Computed values

a-Sc2Zr2O7/gallium nitride interface / dielectric-dependent PBE0 (remark: a learned potential made the glass) / calculated insulator gap 5.80 eV
a-Y2O3/4H-SiC interface / dielectric-dependent PBE0 (remark: a learned potential made the glass) / calculated insulator gap 5.46 eV
amorphous Si0.7Zr0.3O2 on 4H-SiC / dielectric-dependent PBE0 (remark: a learned potential made the glass) / calculated insulator gap 8.19 eV
a-Al0.9Tm0.1O1.5/gallium nitride interface / dielectric-dependent PBE0 (remark: a learned potential made the glass; 4f levels left out) / calculated insulator gap 6.97 eV
a-Ga0.9Hf0.1O1.13N0.28/gallium nitride interface / dielectric-dependent PBE0 (remark: a learned potential made the glass) / calculated insulator gap 3.93 eV